Relaxed structures from a DFT study of interstitial H near the interface of Al2O3 on cation-terminated In0.5Ga0.5As(001)

They can include metastable forms and reference structures, such as a clean host or a free molecule. Learned potentials proposed many of the starting structures, and made any amorphous part.

A periodic cell (Al116As96Ga56H5In56O196, charge -1), relaxed in HSE06:
525
Lattice="11.849 11.7451 0 -11.849 11.7451 0 0.4268 0.5867 31.418" pbc="T T T"
In -5.333 5.617 0.033
In 0.476 11.851 0.032
Ga -2.756 3.124 0.082
O -4.03 10.529 0.148
O 7.859 10.557 0.105
In -11.353 11.849 0.07
Ga -2.744 14.883 0.078
Ga 2.676 3.3 0.238
Ga 2.669 15.042 0.234
In -0.42 6.599 0.273
In -0.414 18.338 0.256
In 6.151 11.784 0.447
In -5.709 11.791 0.492
Ga -2.888 9.249 0.839
Ga 2.928 9.161 0.82
Ga 8.967 9.245 0.809
Ga -8.926 9.162 0.862
As 4.409 4.737 1.514
As 4.398 16.478 1.533
As -1.583 4.703 1.659
As -4.184 13.546 1.661
As 7.656 13.535 1.656
As -1.581 16.458 1.661
As -4.312 19.18 1.736
As -4.31 7.435 1.766
As 1.56 7.467 1.818
As -10.151 13.402 1.833
As 1.688 13.39 1.816
As 1.552 19.203 1.829
As -1.301 10.762 1.863
As 10.545 10.754 1.862
As -7.416 10.617 2.038
As 4.439 10.617 2
In 0.06 3.211 3.111
In -5.906 15.004 3.072
In 0.064 14.953 3.101
In 5.942 15 3.075
Ga 3.122 6.081 3.184
Ga -2.812 12.097 3.223
Ga 9.034 12.09 3.221
Ga -2.946 17.816 3.249
Ga 3.118 17.824 3.199
Ga -2.944 6.059 3.26
In -5.833 8.948 3.286
In 6.016 8.948 3.262
In 0.09 9.113 3.296
In 0.086 20.853 3.301
Ga -8.834 12.085 3.415
Ga 3.018 12.083 3.39
As 1.701 4.627 4.627
As -4.201 10.527 4.63
As 7.642 10.522 4.623
As 1.697 16.366 4.631
As -1.524 1.831 4.708
As -4.313 4.609 4.7
As -7.496 7.59 4.743
As -1.529 7.574 4.678
As 4.357 7.593 4.728
As -7.371 13.548 4.722
As 4.475 13.539 4.716
As -1.519 13.582 4.708
As -4.313 16.363 4.693
As -1.536 19.32 4.681
As -10.164 10.531 4.797
As 1.695 10.533 4.787
In 0.116 6.122 6.109
Ga -2.873 9.071 6.142
Ga 8.97 9.072 6.143
In -5.798 11.987 6.126
In 6.049 11.984 6.122
In 0.057 12.052 6.15
In 0.112 17.865 6.108
In 0.051 0.307 6.157
Ga -2.908 3.215 6.194
Ga 3.052 3.219 6.166
In -5.854 6.126 6.165
In 5.994 6.131 6.16
Ga -8.809 9.076 6.239
Ga 3.044 9.076 6.231
Ga -2.908 14.966 6.189
Ga 3.052 14.958 6.164
As 1.679 1.748 7.629
As -1.503 4.688 7.617
As 4.404 4.681 7.645
As -4.255 7.617 7.619
As 1.664 7.59 7.645
As 7.592 7.618 7.62
As -7.41 10.562 7.64
As -1.521 10.553 7.614
As 4.439 10.56 7.638
As 10.322 10.552 7.617
As -4.246 13.463 7.645
As 1.68 13.491 7.629
As 7.6 13.457 7.646
As -1.505 16.435 7.617
As 4.402 16.42 7.645
As 1.659 19.332 7.647
In 0.076 3.209 9.1
Ga 3.044 6.139 9.108
Ga -2.867 6.157 9.079
In -5.842 9.077 9.111
In 0.06 9.08 9.085
In 6.006 9.078 9.112
Ga -8.8 12.024 9.094
Ga -2.873 12.003 9.11
Ga 3.05 12.023 9.094
Ga 8.973 12.002 9.114
In 6.006 14.948 9.097
In -5.842 14.952 9.096
In 0.075 14.954 9.097
Ga -2.869 17.904 9.08
Ga 3.041 17.881 9.107
In 0.056 20.823 9.087
As -4.236 4.694 10.549
As -10.195 10.553 10.543
As 1.656 10.554 10.544
As -4.235 16.44 10.55
As 1.657 4.7 10.568
As -1.508 7.601 10.575
As 4.421 7.587 10.576
As -4.239 10.534 10.578
As 7.608 10.533 10.583
As -7.441 13.496 10.568
As -1.503 13.475 10.578
As 4.408 13.495 10.57
As 10.345 13.474 10.58
As 1.655 16.443 10.568
As -1.51 19.346 10.578
As 4.42 19.33 10.574
Ga -2.864 3.237 12.017
Ga 3.031 3.236 12.007
Ga -2.888 9.046 12.04
Ga 8.959 9.045 12.045
Ga 3.004 9.053 11.979
In -5.805 12.054 12.022
In 6.042 12.053 12.025
Ga -2.862 14.983 12.017
Ga 3.028 14.979 12.008
Ga 3.002 20.796 11.978
In -5.806 6.148 12.068
In 0.09 6.157 12.081
In 6.047 6.151 12.069
In 0.087 12.008 12.067
In 11.936 12.006 12.068
In 0.087 17.901 12.082
As -7.455 10.522 13.361
As 4.393 10.523 13.366
As 1.652 1.819 13.487
As -1.49 4.66 13.542
As 4.419 4.67 13.488
As -1.532 10.501 13.497
As 10.317 10.501 13.501
As -4.229 13.56 13.488
As 1.649 13.567 13.49
As 7.619 13.561 13.491
As -1.492 16.407 13.544
As 4.413 16.414 13.491
As -4.202 7.586 13.577
As 1.664 7.652 13.553
As -4.201 19.332 13.584
As 1.661 19.395 13.554
Ga -8.77 12.03 14.77
Ga 3.07 12.028 14.774
Ga 3.058 6.133 14.945
In -5.863 9.148 14.884
In 5.985 9.148 14.889
Ga -2.866 12.045 14.897
Ga 8.985 12.047 14.899
In -5.874 14.958 15.004
In 5.967 14.952 15.004
Ga 3.049 17.873 14.951
In 0.086 3.238 15.089
Ga -2.826 6.078 15.075
In -0.037 9.014 15.059
In 0.08 14.985 15.093
Ga -2.829 17.821 15.085
In -0.039 20.755 15.062
As -10.25 10.716 16.222
As 1.591 10.721 16.23
As -4.405 10.771 16.306
As 7.444 10.777 16.309
As -7.325 13.235 16.337
As 4.508 13.238 16.344
As 4.508 7.579 16.384
As 4.504 19.325 16.379
As 1.765 4.714 16.49
As -1.482 13.361 16.478
As 10.373 13.36 16.483
As -4.209 16.297 16.538
As 7.637 16.3 16.527
As 1.751 16.463 16.504
As -1.452 7.456 16.674
As -1.452 19.201 16.685
Ga 2.904 9.068 17.413
Ga 2.904 20.812 17.418
Ga -3.089 9.121 17.493
Ga 8.758 9.124 17.494
Ga -8.761 14.669 17.641
Ga 3.062 14.666 17.65
In -5.435 6.457 17.802
In 6.419 6.458 17.815
In 0.422 0.525 18.009
In 0.4 12.271 18.018
Ga -2.977 14.564 18.021
Ga 8.873 14.582 18.003
O 1.535 8.018 18.16
O 1.536 19.763 18.167
In 0.507 6.206 18.307
In -5.742 12.151 18.295
In 6.094 12.154 18.292
In 0.504 17.952 18.339
O -4.458 8.164 18.391
O 7.384 8.178 18.392
O 1.635 2.138 18.585
O 1.61 13.89 18.603
O -3.972 13.216 18.922
O 7.857 13.255 18.924
O -7.502 15.101 18.947
H -2.205 3.729 19.017
O 4.336 15.089 18.953
H -2.21 15.466 19.027
O -8.996 10.03 19.093
O 2.854 10.023 19.091
O -3.075 10.166 19.107
O 8.775 10.174 19.111
O 3.413 6.046 19.514
O 3.362 17.765 19.526
Al 1.394 8.996 19.601
O -7.476 12.46 19.589
O 4.358 12.461 19.6
Al 1.386 20.756 19.598
O -6.083 10.265 19.671
O 5.764 10.282 19.676
O 0.763 4.634 19.756
Al 4.608 4.852 19.801
Al -4.596 9.3 19.761
Al 7.249 9.311 19.763
O 0.72 16.382 19.788
Al 4.577 16.591 19.802
O -5.747 17.587 19.801
O 6.062 17.588 19.784
O -0.311 21.104 19.843
O -0.287 9.375 19.875
O -0.214 11.807 19.925
O 11.676 11.785 19.926
Al 1.199 2.97 20.08
Al -1.641 10.652 20.139
Al 10.218 10.661 20.12
Al -7.766 10.806 20.148
Al 4.072 10.803 20.15
Al 1.156 14.715 20.099
O -0.038 6.963 20.444
O -0.048 18.713 20.481
Al -7.402 14.001 20.587
Al 4.399 14.005 20.586
Al 8.047 13.242 20.746
O -0.339 2.516 20.82
Al -3.842 13.235 20.762
O -5.534 14.034 20.82
O 6.305 13.967 20.891
O -0.377 14.27 20.85
Al 3.146 6.819 21.007
O 2.309 8.323 20.951
Al 3.102 18.556 21.01
O 2.29 20.072 20.951
O 2.642 2.927 21.099
O -2.279 12.221 21.122
O 9.611 12.261 21.099
O 2.621 14.692 21.099
Al 0.497 5.526 21.236
O -4.639 8.202 21.19
O 7.233 8.227 21.196
Al -0.804 8.34 21.335
Al 0.451 17.265 21.276
Al -0.808 20.117 21.338
Al -5.64 6.715 21.357
Al 6.251 6.718 21.377
O -2.246 9.494 21.369
O -7.084 15.798 21.388
O 4.779 15.775 21.381
O -2.229 21.316 21.402
O -3.258 14.838 21.509
O 8.609 14.857 21.49
Al -0.416 12.601 21.639
Al 11.47 12.603 21.611
O -8.625 10.625 21.787
O 3.221 10.631 21.793
Al -1.511 3.294 21.942
O -4.506 11.958 21.938
O 7.39 11.958 21.921
Al -5.109 15.446 21.921
Al 6.737 15.442 21.899
O 2.155 5.667 21.979
O 4.599 6.938 21.989
Al -1.553 15.032 21.998
O 2.127 17.412 22.006
O 4.565 18.673 21.985
O -0.842 4.917 22.224
O -7.481 12.908 22.16
O 4.345 12.944 22.17
O -0.892 16.666 22.28
O 6.963 17.187 22.339
Al 3.113 4.099 22.43
O -10.559 12.68 22.381
O 1.278 12.682 22.378
O -4.863 17.204 22.386
O -1.914 7.375 22.465
Al -3.322 8.521 22.479
Al 8.531 8.589 22.502
O 0.381 9.005 22.54
Al 2.195 9.249 22.469
Al 3.078 15.837 22.453
O -1.911 19.183 22.464
O 0.379 20.827 22.514
Al 2.193 21.007 22.467
Al 6.025 12.85 22.612
Al -5.84 12.802 22.737
Al -2.845 11.467 22.808
Al 9.032 11.523 22.793
Al -8.936 12.114 22.806
Al 2.899 12.12 22.812
O -0.936 11.382 22.951
O 10.913 11.464 22.996
O -0.79 2.347 23.258
O -0.818 14.025 23.257
O -5.408 14.439 23.328
O 6.567 14.454 23.348
Al -1.516 6.027 23.492
Al -1.532 17.847 23.513
O 1.66 3.756 23.613
O 2.933 8.106 23.629
O -3.259 9.92 23.634
O 1.616 15.498 23.62
O 2.911 19.858 23.631
O 4.187 4.776 23.705
O 8.603 10.009 23.663
O 4.18 16.512 23.697
Al 1.085 2.072 23.784
Al 3.874 6.579 23.823
O -4.219 7.67 23.829
O 7.638 7.757 23.841
Al -0.006 10.207 23.802
Al 1.053 13.802 23.793
Al 3.824 18.316 23.811
Al 0.008 22.005 23.801
O 8.897 12.935 23.944
Al -4.506 5.968 24.02
O 1.827 10.33 24.049
O -2.946 12.74 24.035
H -3.26 14.984 24.135
Al -4.557 17.799 24.094
O 1.841 22.092 24.055
O -2.849 5.159 24.224
O -0.048 6.354 24.443
O 6.225 12.229 24.378
O -9.003 13.024 24.351
O 2.831 13.043 24.351
O -2.846 17.194 24.408
O -0.041 18.162 24.433
O -5.554 12.296 24.455
Al 7.389 13.54 24.584
Al -4.335 13.72 24.56
Al 1.244 5.117 24.732
O 5.352 6.87 24.718
Al 1.201 16.875 24.734
O 5.286 18.565 24.752
Al -1.524 13.433 24.934
Al 10.357 13.455 24.909
Al -3.637 8.936 25.084
Al 2.441 8.987 25.084
Al 8.225 8.998 25.099
Al 2.436 20.74 25.093
O 0.287 1.471 25.233
O -0.786 9.557 25.235
O 0.267 13.173 25.232
Al -6.767 16.327 25.223
Al 5.069 16.449 25.243
O -5.036 16.514 25.212
O 6.836 16.549 25.238
O 2.658 17.697 25.249
O -0.761 21.367 25.234
O 2.678 5.963 25.263
O -5.448 9.573 25.4
O 6.396 9.589 25.412
O -2.331 7.551 25.533
Al -3.267 15.815 25.602
O -2.309 19.442 25.593
Al -3.271 4.154 25.717
Al -0.402 7.771 25.695
Al -0.416 19.567 25.72
O -1.565 3.382 25.799
O -1.541 15.089 25.817
Al -6.416 8.186 25.889
Al 5.443 8.196 25.895
Al -5.672 11.277 25.878
Al 6.122 11.266 25.864
Al -8.107 13.188 25.881
Al 3.719 13.242 25.876
O 7.877 14.281 26.048
O -7.212 14.755 25.973
O 4.647 14.811 25.964
O 1.29 8.314 26.199
O 3.767 8.79 26.203
O -4.052 14.224 26.23
O 1.282 20.091 26.221
O 3.761 20.519 26.213
O 1.087 4.317 26.315
O 9.793 12.283 26.285
O 1.067 16.075 26.318
O -2.037 12.252 26.364
O 4.619 11.856 26.54
O -7.208 11.812 26.551
O -3.206 9.682 26.682
O 8.621 9.775 26.696
Al -1.516 10.509 26.704
Al 10.326 10.539 26.693
Al 0.782 1.07 26.84
Al 0.763 12.8 26.847
O 4.587 5.344 26.882
O 4.555 17.131 26.91
Al 2.678 5.117 27.02
Al -2.432 6.664 27.05
Al 2.644 16.869 27.012
O -0.681 18.308 27.024
Al -2.453 18.369 26.988
Al -0.378 3.682 27.095
O -0.669 6.582 27.054
O -5.255 7.492 27.088
O 6.624 7.481 27.062
O 0.307 11.17 27.058
O -9.41 13.233 27.121
O 2.423 13.254 27.116
Al -0.389 15.42 27.11
O 0.28 22.952 27.077
O 6.979 12.09 27.221
O -3.093 16.757 27.205
O -3.101 5.063 27.253
O -4.854 11.978 27.317
Al -3.371 13.007 27.409
Al 8.497 13.053 27.374
Al 2.642 8.107 27.577
Al 2.636 19.859 27.592
Al -6.943 15.4 27.728
Al 4.874 15.439 27.728
O -0.254 2.086 27.881
O -0.227 13.834 27.903
O 1.966 6.464 27.982
Al -4.183 8.844 28.031
Al 7.69 8.838 28.009
O 1.951 18.219 27.974
Al 5.66 6.318 28.089
Al 5.619 18.098 28.126
O 3.153 3.821 28.212
O -0.987 9.466 28.22
O 3.126 15.579 28.205
O -0.982 21.205 28.194
Al 5.443 12.164 28.349
Al 0.307 6.22 28.445
O 4.219 7.563 28.36
Al -6.407 12.111 28.374
Al 0.288 17.961 28.419
O -2.938 19.205 28.416
O 4.192 19.326 28.411
O -2.95 7.467 28.462
O -5.74 9.695 28.499
O 6.128 9.693 28.453
O -6.905 13.841 28.486
O 4.935 13.878 28.48
O 8.789 14.438 28.53
O -5.527 16.344 28.456
O 6.286 16.383 28.466
Al 0.397 10.44 28.622
O -2.898 14.411 28.596
Al 0.4 22.166 28.614
O -0.058 4.51 28.689
O 1.997 9.536 28.672
Al 3.104 13.724 28.745
Al -3.769 15.946 28.667
Al 8.022 15.988 28.716
O -0.062 16.258 28.698
O 1.992 21.283 28.69
O 9.261 12.078 28.836
Al -8.732 13.709 28.753
O -2.623 12.061 28.897
O -8.115 11.904 29.146
O 3.749 11.92 29.129
Al 10.618 13.136 29.232
Al -1.327 13.226 29.213
Al 5.234 8.549 29.405
Al -1.816 20.206 29.423
Al -1.825 8.482 29.454
Al -6.629 8.557 29.452
O -3.37 9.5 29.514
O 8.497 9.499 29.495
O 6.198 7.084 29.734
O -0.367 7.194 29.68
Al 3.068 10.483 29.732
O -0.081 11.798 29.708
O -0.367 18.939 29.662
O -0.062 23.512 29.731
O -5.665 7.093 29.77
Al -8.794 10.476 29.766
Al -3.808 11.141 29.791
Al 8.079 11.148 29.753
O 6.535 12.041 29.826
O 1.749 2.132 29.915
O -5.35 12.034 29.885
O 1.771 13.897 29.934
Al 0.662 3.533 30.016
Al 0.665 15.286 30.02
O -3.53 4.749 30.446
O -3.511 16.482 30.415
O -0.944 2.68 30.558
O -7.655 9.374 30.598
O 4.207 9.372 30.554
O -0.923 14.442 30.593
H -7.693 14.98 30.701
H 4.172 15.017 30.697
O 1.505 4.633 31.08
O 1.505 16.394 31.084
O -1.397 8.775 31.191
O 2.173 10.786 31.216
O -1.388 20.518 31.166
O -9.683 10.78 31.251
In -4.887 17.929 31.406
